Simulation summary

When an O atom (bonded to 2 In and 1 Ga at 1.83 to 2.13 Å) in low-density a-InGaZnO4 (ρ = 5.53 g/cm³) (defect-free, melt-quenched sample 2) is calculated with r2SCAN (remark: such values missed their lab check; a learned potential made the glass), the ¹⁷O quadrupolar coupling constant C_Q is 4.36 MHz and the asymmetry parameter η of the electric field gradient tensor is 0.23.